Simulation summary

Formula, System, Functional, Remark, Result
GaMe3 adsorbed on bare amorphous InGaZnO4, "coverage 0.86 per nm², intact", RPBE-D3//r²SCAN+rVV10, "not checked against measurements; one small patch, and a learned potential made the glass; at best metastable, as a reacted form is lower in r2SCAN+rVV10", adsorption energy (negative if bound) -1.21 eV
reaction acac* → CH3C(O)CHC(CH2)O* + H* on Ni/Si-terminated NiSi(010) (axes b < a < c), acac: acetylacetonate, r²SCAN+rVV10//rev-vdW-DF2, not checked against measurements, ΔrE for separately adsorbed species -0.13 eV